DFT results

ScTaRh2Bi2 (Pmn21) was studied in r2SCAN, where its m$_{e}$*[001] equals 0.58 m_0, its electron effective mass along b equals 1.3 m_0 and its a-axis electron effective mass equals 1.4 m_0.
AgRh$_{2}$Sc$_{3}$ (P4/mmm) was studied in r2SCAN, where its Fermi-level density of states equals 0.48 per eV per atom.